When an O vacancy near the interface of amorphous Al$_{2}$O$_{3}$ on cubic bixbyite In$_{2}$O$_{3}$(001) (site in the amorphous Al$_{2}$O$_{3}$ film, 0.0 Å off interface 2, bonds to 2 aluminum and 2 indium) is calculated with TASK (remark: one site in one model; shallow levels aren't counted; the defect moves or rebonds away from this site; includes a wider rearrangement of the stack; a lower structure may be missing), the thermodynamically stable charge state q at E$_{F}$ = E$_{v}$ of bixbyite In$_{2}$O$_{3}$ is 2 e and the equilibrium charge state (E$_{F}$ at the CBM of bixbyite-type In$_{2}$O$_{3}$) is 0.00 e.